formula; symmetry; case; method; density of electronic states g(E) within roughly 0.4 eV on either side of the Fermi level [states/eV per atom]
CoNi3Cu2Al6; Amm2; neutral nickel vacancy (site 3 of 3), 24-atom cell; DFT (r2SCAN); 0.390